## tetragonal Ga4SnSb2Se in I-4, #82, temperature: 600, bands: hse06, doping: 19
Boltzmann transport in two models of scattering (r2SCAN's bands fitted to HSE06's, with spin-orbit coupling) results
two-signed Seebeck coefficient at 600 K: -190 uV/K